{"compound": "NiZrGe", "space_group": "F-43m", "system": "temperature: 300", "method": "Boltzmann equation in PET-MAD, on a structure that the potential relaxed and DFT didn't", "average lattice thermal conductivity at 300 K from the Boltzmann transport equation with a machine-learned potential [W/m-K]": 15.06, "largest principal value of the lattice thermal conductivity tensor at 300 K (machine learning interatomic potential, phonon BTE) [W/m-K]": 15.06, "lowest principal lattice thermal conductivity (LTC) at 300 K from a phonon BTE calculation with a machine learning potential (MLP) [W/m-K]": 15.06, "max/min LTC anisotropy at 300 K (MLIP-BTE)": 1.00, "mean lattice contribution to the thermal conductivity at 300 K with all elements monoisotopic (Boltzmann equation, machine-learnt potential) [W/m-K]": 16.62, "phonon ⟨Γ/ω⟩ at 300 K (MLIP, BTE) [%]": 0.84}
{"compound": "Ga2Tb4O9", "space_group": "P21/c", "system": "temperature: 300", "method": "Boltzmann equation in PET-OMat, on a structure that the potential relaxed and DFT didn't", "average lattice thermal conductivity at 300 K from the Boltzmann transport equation with a machine-learned potential [W/m-K]": 1.43, "largest principal value of the lattice thermal conductivity tensor at 300 K (machine learning interatomic potential, phonon BTE) [W/m-K]": 1.77, "lowest principal lattice thermal conductivity (LTC) at 300 K from a phonon BTE calculation with a machine learning potential (MLP) [W/m-K]": 1.24, "max/min LTC anisotropy at 300 K (MLIP-BTE)": 1.43, "mean lattice contribution to the thermal conductivity at 300 K with all elements monoisotopic (Boltzmann equation, machine-learnt potential) [W/m-K]": 1.43, "phonon ⟨Γ/ω⟩ at 300 K (MLIP, BTE) [%]": 4.00}
{"compound": "La2RbCsSi2O8", "space_group": "P21", "system": "temperature: 300", "method": "Boltzmann equation in PET-MAD, on a structure that the potential relaxed and DFT didn't", "average lattice thermal conductivity at 300 K from the Boltzmann transport equation with a machine-learned potential [W/m-K]": 1.22, "largest principal value of the lattice thermal conductivity tensor at 300 K (machine learning interatomic potential, phonon BTE) [W/m-K]": 1.36, "max/min LTC anisotropy at 300 K (MLIP-BTE)": 1.31, "mean lattice contribution to the thermal conductivity at 300 K with all elements monoisotopic (Boltzmann equation, machine-learnt potential) [W/m-K]": 1.22, "phonon ⟨Γ/ω⟩ at 300 K (MLIP, BTE) [%]": 2.90, "four-phonon scattering rate normalized to the total rate for heat-carrying phonons at 300 K (BTE with MLP force constants) [%]": 5.0}
{"compound": "RhYTeO6", "space_group": "P312", "system": "temperature: 300", "method": "Boltzmann equation in PET-MAD, on a structure that the potential relaxed and DFT didn't", "average lattice thermal conductivity at 300 K from the Boltzmann transport equation with a machine-learned potential [W/m-K]": 13.22, "largest principal value of the lattice thermal conductivity tensor at 300 K (machine learning interatomic potential, phonon BTE) [W/m-K]": 14.95, "lowest principal lattice thermal conductivity (LTC) at 300 K from a phonon BTE calculation with a machine learning potential (MLP) [W/m-K]": 9.77, "max/min LTC anisotropy at 300 K (MLIP-BTE)": 1.53, "mean lattice contribution to the thermal conductivity at 300 K with all elements monoisotopic (Boltzmann equation, machine-learnt potential) [W/m-K]": 13.34, "phonon ⟨Γ/ω⟩ at 300 K (MLIP, BTE) [%]": 0.75}
{"compound": "spinel Ga2ZnO4", "space_group": "Fd-3m", "system": "temperature: 300", "method": "Boltzmann equation in PET-MAD, on a structure that the potential relaxed and DFT didn't", "average lattice thermal conductivity at 300 K from the Boltzmann transport equation with a machine-learned potential [W/m-K]": 20.84, "largest principal value of the lattice thermal conductivity tensor at 300 K (machine learning interatomic potential, phonon BTE) [W/m-K]": 20.84, "lowest principal lattice thermal conductivity (LTC) at 300 K from a phonon BTE calculation with a machine learning potential (MLP) [W/m-K]": 20.84, "max/min LTC anisotropy at 300 K (MLIP-BTE)": 1.00, "mean lattice contribution to the thermal conductivity at 300 K with all elements monoisotopic (Boltzmann equation, machine-learnt potential) [W/m-K]": 21.19, "phonon ⟨Γ/ω⟩ at 300 K (MLIP, BTE) [%]": 1.61, "experiment": "thermal conductivity 22.1 W/(m K) (spinel, single crystal, 298 K)"}
{"compound": "TiHfZn2N4", "space_group": "Pc", "system": "temperature: 300", "method": "Boltzmann equation in PET-MAD, on a structure that the potential relaxed and DFT didn't", "average lattice thermal conductivity at 300 K from the Boltzmann transport equation with a machine-learned potential [W/m-K]": 19.71, "largest principal value of the lattice thermal conductivity tensor at 300 K (machine learning interatomic potential, phonon BTE) [W/m-K]": 20.65, "lowest principal lattice thermal conductivity (LTC) at 300 K from a phonon BTE calculation with a machine learning potential (MLP) [W/m-K]": 18.16, "max/min LTC anisotropy at 300 K (MLIP-BTE)": 1.14, "mean lattice contribution to the thermal conductivity at 300 K with all elements monoisotopic (Boltzmann equation, machine-learnt potential) [W/m-K]": 20.18, "phonon ⟨Γ/ω⟩ at 300 K (MLIP, BTE) [%]": 1.16}
{"compound": "TiCu4Te2Se2", "space_group": "P-4m2", "system": "temperature: 300", "method": "Boltzmann equation in PET-MAD, on a structure that the potential relaxed and DFT didn't", "average lattice thermal conductivity at 300 K from the Boltzmann transport equation with a machine-learned potential [W/m-K]": 2.68, "largest principal value of the lattice thermal conductivity tensor at 300 K (machine learning interatomic potential, phonon BTE) [W/m-K]": 2.71, "lowest principal lattice thermal conductivity (LTC) at 300 K from a phonon BTE calculation with a machine learning potential (MLP) [W/m-K]": 2.62, "max/min LTC anisotropy at 300 K (MLIP-BTE)": 1.03, "mean lattice contribution to the thermal conductivity at 300 K with all elements monoisotopic (Boltzmann equation, machine-learnt potential) [W/m-K]": 2.69, "phonon ⟨Γ/ω⟩ at 300 K (MLIP, BTE) [%]": 4.03}
{"compound": "Al3SbTe3", "space_group": "Amm2", "system": "temperature: 300", "method": "Boltzmann equation in PET-MAD, on a structure that the potential relaxed and DFT didn't", "average lattice thermal conductivity at 300 K from the Boltzmann transport equation with a machine-learned potential [W/m-K]": 7.94, "largest principal value of the lattice thermal conductivity tensor at 300 K (machine learning interatomic potential, phonon BTE) [W/m-K]": 11.45, "lowest principal lattice thermal conductivity (LTC) at 300 K from a phonon BTE calculation with a machine learning potential (MLP) [W/m-K]": 5.31, "max/min LTC anisotropy at 300 K (MLIP-BTE)": 2.15, "mean lattice contribution to the thermal conductivity at 300 K with all elements monoisotopic (Boltzmann equation, machine-learnt potential) [W/m-K]": 8.34, "phonon ⟨Γ/ω⟩ at 300 K (MLIP, BTE) [%]": 0.60}
{"compound": "Mg4VO5", "space_group": "I4/mmm", "system": "temperature: 300", "method": "Boltzmann equation in PET-OMat, on a structure that the potential relaxed and DFT didn't", "average lattice thermal conductivity at 300 K from the Boltzmann transport equation with a machine-learned potential [W/m-K]": 22.51, "largest principal value of the lattice thermal conductivity tensor at 300 K (machine learning interatomic potential, phonon BTE) [W/m-K]": 24.15, "lowest principal lattice thermal conductivity (LTC) at 300 K from a phonon BTE calculation with a machine learning potential (MLP) [W/m-K]": 19.22, "max/min LTC anisotropy at 300 K (MLIP-BTE)": 1.26, "mean lattice contribution to the thermal conductivity at 300 K with all elements monoisotopic (Boltzmann equation, machine-learnt potential) [W/m-K]": 23.52, "phonon ⟨Γ/ω⟩ at 300 K (MLIP, BTE) [%]": 1.08}
{"compound": "AlBa11Sb3As6", "space_group": "Iba2", "system": "temperature: 300", "method": "Boltzmann equation in PET-MAD, on a structure that the potential relaxed and DFT didn't", "average lattice thermal conductivity at 300 K from the Boltzmann transport equation with a machine-learned potential [W/m-K]": 0.30, "largest principal value of the lattice thermal conductivity tensor at 300 K (machine learning interatomic potential, phonon BTE) [W/m-K]": 0.32, "lowest principal lattice thermal conductivity (LTC) at 300 K from a phonon BTE calculation with a machine learning potential (MLP) [W/m-K]": 0.27, "max/min LTC anisotropy at 300 K (MLIP-BTE)": 1.15, "mean lattice contribution to the thermal conductivity at 300 K with all elements monoisotopic (Boltzmann equation, machine-learnt potential) [W/m-K]": 0.30, "phonon ⟨Γ/ω⟩ at 300 K (MLIP, BTE) [%]": 6.39}
{"compound": "Al2NaKS4", "space_group": "Pbca", "system": "temperature: 300", "method": "Boltzmann equation in PET-MAD, on a structure that the potential relaxed and DFT didn't", "average lattice thermal conductivity at 300 K from the Boltzmann transport equation with a machine-learned potential [W/m-K]": 1.29, "mean lattice contribution to the thermal conductivity at 300 K with all elements monoisotopic (Boltzmann equation, machine-learnt potential) [W/m-K]": 1.30, "phonon ⟨Γ/ω⟩ at 300 K (MLIP, BTE) [%]": 2.99, "ratio of coherences' conductivity κC to total lattice thermal conductivity at 300 K (Boltzmann equation, machine-learned force field) [%]": 32.03, "four-phonon scattering rate normalized to the total rate for heat-carrying phonons at 300 K (BTE with MLP force constants) [%]": 10.0, "MLIP-BTE mean free path Λ50 at 50% thermal conductivity accumulation at 300 K [nm]": 18.9}
{"compound": "KBC5", "space_group": "Amm2", "system": "temperature: 300", "method": "Boltzmann equation in PET-MAD, on a structure that the potential relaxed and DFT didn't", "average lattice thermal conductivity at 300 K from the Boltzmann transport equation with a machine-learned potential [W/m-K]": 68.10, "largest principal value of the lattice thermal conductivity tensor at 300 K (machine learning interatomic potential, phonon BTE) [W/m-K]": 102.73, "lowest principal lattice thermal conductivity (LTC) at 300 K from a phonon BTE calculation with a machine learning potential (MLP) [W/m-K]": 6.32, "max/min LTC anisotropy at 300 K (MLIP-BTE)": 16.25, "mean lattice contribution to the thermal conductivity at 300 K with all elements monoisotopic (Boltzmann equation, machine-learnt potential) [W/m-K]": 75.33, "phonon ⟨Γ/ω⟩ at 300 K (MLIP, BTE) [%]": 1.03}
{"compound": "Pd3CuO4", "space_group": "Pnnm", "system": "temperature: 300", "method": "Boltzmann equation in PET-MAD, on a structure that the potential relaxed and DFT didn't", "average lattice thermal conductivity at 300 K from the Boltzmann transport equation with a machine-learned potential [W/m-K]": 35.98, "largest principal value of the lattice thermal conductivity tensor at 300 K (machine learning interatomic potential, phonon BTE) [W/m-K]": 40.11, "lowest principal lattice thermal conductivity (LTC) at 300 K from a phonon BTE calculation with a machine learning potential (MLP) [W/m-K]": 32.44, "max/min LTC anisotropy at 300 K (MLIP-BTE)": 1.24, "mean lattice contribution to the thermal conductivity at 300 K with all elements monoisotopic (Boltzmann equation, machine-learnt potential) [W/m-K]": 38.24, "phonon ⟨Γ/ω⟩ at 300 K (MLIP, BTE) [%]": 0.70}
{"compound": "Be4ZnS5", "space_group": "I-4", "system": "temperature: 300", "method": "Boltzmann equation in PET-MAD, on a structure that the potential relaxed and DFT didn't", "average lattice thermal conductivity at 300 K from the Boltzmann transport equation with a machine-learned potential [W/m-K]": 29.91, "largest principal value of the lattice thermal conductivity tensor at 300 K (machine learning interatomic potential, phonon BTE) [W/m-K]": 30.72, "lowest principal lattice thermal conductivity (LTC) at 300 K from a phonon BTE calculation with a machine learning potential (MLP) [W/m-K]": 28.29, "max/min LTC anisotropy at 300 K (MLIP-BTE)": 1.09, "mean lattice contribution to the thermal conductivity at 300 K with all elements monoisotopic (Boltzmann equation, machine-learnt potential) [W/m-K]": 31.29, "phonon ⟨Γ/ω⟩ at 300 K (MLIP, BTE) [%]": 0.47}
{"compound": "SnCdAg2Se4", "space_group": "I-4", "system": "temperature: 300", "method": "Boltzmann equation in PET-MAD, on a structure that the potential relaxed and DFT didn't", "average lattice thermal conductivity at 300 K from the Boltzmann transport equation with a machine-learned potential [W/m-K]": 0.42, "largest principal value of the lattice thermal conductivity tensor at 300 K (machine learning interatomic potential, phonon BTE) [W/m-K]": 0.43, "lowest principal lattice thermal conductivity (LTC) at 300 K from a phonon BTE calculation with a machine learning potential (MLP) [W/m-K]": 0.40, "max/min LTC anisotropy at 300 K (MLIP-BTE)": 1.08, "mean lattice contribution to the thermal conductivity at 300 K with all elements monoisotopic (Boltzmann equation, machine-learnt potential) [W/m-K]": 0.42, "phonon ⟨Γ/ω⟩ at 300 K (MLIP, BTE) [%]": 7.95}
{"compound": "MgSi10C10", "space_group": "P-3m1", "system": "temperature: 300", "method": "Boltzmann equation in PET-MAD, on a structure that the potential relaxed and DFT didn't", "average lattice thermal conductivity at 300 K from the Boltzmann transport equation with a machine-learned potential [W/m-K]": 118.59, "mean lattice contribution to the thermal conductivity at 300 K with all elements monoisotopic (Boltzmann equation, machine-learnt potential) [W/m-K]": 137.62, "phonon ⟨Γ/ω⟩ at 300 K (MLIP, BTE) [%]": 0.24, "ratio of coherences' conductivity κC to total lattice thermal conductivity at 300 K (Boltzmann equation, machine-learned force field) [%]": 0.95, "four-phonon scattering rate normalized to the total rate for heat-carrying phonons at 300 K (BTE with MLP force constants) [%]": 2.5, "MLIP-BTE mean free path Λ50 at 50% thermal conductivity accumulation at 300 K [nm]": 114.3}